Calculated properties

a free-standing (100) film of 6 cation layers cut from monoclinic (P21/c) ZrO2, with 2 × (O added as a peroxide) on each face per 28 Å² cell by r2SCAN+rVV10 (remark: not checked against measurements) -> surface stress along the 5.23 Å cell edge (tensile positive) 0.53 N/m, diagonal component of the surface stress tensor perpendicular to the 5.23 Å lattice vector (tension taken as positive) 1.26 N/m, unsigned shear surface stress along the cell's 5.23 Å side 1.36 N/m
a free-standing (110) film of 4 cation layers cut from α-PbO2-type (Pbcn) SnO2, indexed on a 4.7 × 5.7 × 5.2 Å cell, bare by r2SCAN+rVV10 (remark: not checked against measurements) -> surface stress along the 5.23 Å cell edge (tensile positive) -1.86 N/m, diagonal component of the surface stress tensor perpendicular to the 5.23 Å lattice vector (tension taken as positive) -1.11 N/m, unsigned shear surface stress along the cell's 5.23 Å side 0.00 N/m